Simulation summary

Calculations on the (10-10) surface plane of BeMoN2 in P63mc with r²SCAN+rVV10 yield a γ_surf of 2.71 J m-2.

Calculations on the (010) surface plane of Ge2Ir3Te in Pnma with r²SCAN+rVV10 yield a γ_surf of 1.28 J m-2.

With DFT (r2SCAN), we obtain for the (11-20) surface plane of O4PbSr3 in R3m a γ_surf of 0.60 J m-2.

With DFT (r2SCAN), we obtain for the (001) surface plane of Al3Ga5O16Zn4 in Pmma a γ_surf of 1.41 J m-2.

Calculations on the (21-2) surface plane of B4ScW in P2/m with DFT (r2SCAN) yield a γ_surf of 2.39 J m-2.

With DFT (r2SCAN), we obtain for the (001) surface of Rb2CdZn4As4 in Cmcm a γ_surf of 0.45 J m-2.

Calculations on the (001) surface plane of FeNiSi2 in P21 with DFT (r2SCAN) yield a γ_surf of 1.83 J m-2.

Calculations on the (01-11) surface plane of Ba6HfS6Te4 in P-3 with r²SCAN+rVV10 yield a γ_surf of 0.48 J m-2.